a free-standing (-111) slab of monoclinic (P21/c) ZrO₂ with 3 cation layers (4 H₂O(ads) per side per cell, cell area 44 Å²) was studied in one-shot HSE06 on r2SCAN+rVV10 orbitals and geometries (remark: this method missed its lab check; some molecules are loosely bound and turn easily; sensitive to the arrangement of H; the k-mesh can miss a band edge), where its bulk-based ionization potential (IP) of the surface with higher E_vac equals 7.29 eV and its bulk-referenced IP of the surface with the lower vacuum energy equals 6.37 eV.
Within r2SCAN+rVV10, a free-standing (100) film of 6 cation layers cut from antipolar orthorhombic (Pbca) HfO2 (indexed on a 10.0 × 5.2 × 5.0 Å cell, with 2 × (O added as a peroxide) on each face per 26 Å² cell) (remark: not checked against measurements; the k-mesh can miss a band edge) is found to have an E_vac − E_VBM at the surface with the higher E_vac of 8.04 eV, an ionization energy (IE) on the side with the lower vacuum energy of 6.72 eV, an EEA on the high-vacuum-level side of the film of 5.04 eV, an electron affinity Eea of the termination with the lower vacuum energy of 3.72 eV and a calculated band gap (counting any surface states) of 3.00 eV.
a free-standing (011) film of 10 cation layers cut from polar orthorhombic (Pca21) Hf0.5Zr0.5O2 (polar axis c, Hf and Zr in alternate planes, bare) was studied in r2SCAN+rVV10 (remark: the same calculation in HSE06 missed its lab check; it may have no barrier to the lower form; only metastable; the k-mesh can miss a band edge), where its bulk-based ionization potential (IP) of the positive polar face equals 5.28 eV and its IE from the bulk valence band edge (P⁻ face) equals 7.74 eV.